* SiGe [#156], neutral Ge interstitial (Ge_i), 32-atom supercell, Ge-rich conditions: MACE-MPA-0 (machine-learned potential) defect formation energy 2.65 eV
* InGaAl2P4 [#156], Si substituting for P (Si_P) (next to 4 Al), 6.25% Si doping: PBEsol lattice constant a 3.921 Å, lattice constant c 13.03 Å, mean distance from the doped site to its 4 nearest neighbours 2.424 Å, change in volume per atom 0.694 %
* TiPtSe3Te, I substituting for Te in a sheet, 1 in 6: r2SCAN (remark: doubtful: it includes the strain energy of another functional's geometry) substitution energy -0.03 eV
* MnCoFe5Ni [#123]: PBE density of states within about 0.4 eV of the Fermi level 1.110 states/eV per atom, spin polarisation near the Fermi level -10.21 %, largest spin moment on one atom 2.641 μB
* (100) LaCuOSe surface [#129], 4.0 Å slab: r2SCAN mean distance to the nearest neighbour 2.341 Å, distance between the film's outermost nuclei 2.998 Å, shortest distance between two atoms 2.266 Å
* CoPtNi [P3m1], Ir substituting for Pt, 1 in 9: r2SCAN density of states within about 0.4 eV of the Fermi level 0.992 states/eV per atom, spin polarisation near the Fermi level -66.72 %, net spin moment of the cell 27.13 μB, largest spin moment on one atom 2.114 μB
* BaPbS2O6 [P21/m]: PBEsol energy of formation -1.81 eV/atom
* Sc2AlN3 [P-3m1], (10-10) surface, 5.4 Å film: PBE mean distance to the nearest neighbour 1.941 Å, distance between the film's outermost nuclei 4.743 Å, shortest distance between two atoms 1.818 Å
* TiMoSi4 [#22]: PET-OMAD-S (machine-learned potential) volume 13.5 Å³/atom
* greenockite (CdS), neutral Cd monovacancy (V_Cd), 36-site supercell: PBEsol calculated widest gap near the Fermi level 1.192 eV, calculated gap between filled and empty levels 0.000 eV; vs experiment: undoped CdS (wurtzite, P63mc): band gap = 2.42 eV (at Γ)
* (111) L12 FeNi3 surface, 4.0 Å slab: PBEsol largest spin moment on one atom 2.839 μB
* Si5Ge4Sn [Imm2], neutral Si-on-Sn antisite, 50-atom cell: GFN1-xTB (tight binding) calculated gap between filled and empty levels 0.195 eV